DFT results

defect chalcopyrite mercury thiogallate (at a temperature of 300 K) was studied in r²SCAN, where its lattice thermal conductivity κL equals 2.4 W m-1 K-1, its lattice thermal conductivity without isotope scattering equals 2.4 W m-1 K-1, its κL at 100 nm grain size equals 1.3 W m-1 K-1, its lattice heat diffusivity equals 1.5 mm²/s, its CV per unit volume equals 1.63 MJ/(m³ K) and its heat-capacity-weighted phonon–phonon linewidth in per cent of frequency equals 2.0.